{"compound": "TlHg2SbTe4", "space_group": "R-3m", "method": "r2SCAN+rVV10", "shear modulus [GPa]": 13, "modulus of elasticity [GPa]": 34}
{"compound": "KB3O5", "space_group": "C2/c", "method": "r2SCAN+rVV10", "shear modulus [GPa]": 28, "modulus of elasticity [GPa]": 69}
{"compound": "CeOF2", "space_group": "P21/c, #14", "method": "r2SCAN", "shear modulus [GPa]": 44, "modulus of elasticity [GPa]": 119}
{"compound": "caesium aluminate", "space_group": "Fd-3m, #227", "method": "r2SCAN", "shear modulus [GPa]": 53, "modulus of elasticity [GPa]": 135}
{"compound": "Gd2Cu7", "space_group": "Cmcm", "method": "PBE", "shear modulus [GPa]": 31.4, "modulus of elasticity [GPa]": 85}
{"compound": "NaCaV2O6", "space_group": "C2/m, #12", "method": "r2SCAN", "shear modulus [GPa]": 45, "modulus of elasticity [GPa]": 113}
{"compound": "pyrite-type silicon diphosphide", "method": "PBE", "shear modulus [GPa]": 78, "modulus of elasticity [GPa]": 188}
{"compound": "Zr3Sb", "space_group": "Pm-3n, #223", "method": "PBE", "shear modulus [GPa]": 34, "modulus of elasticity [GPa]": 93}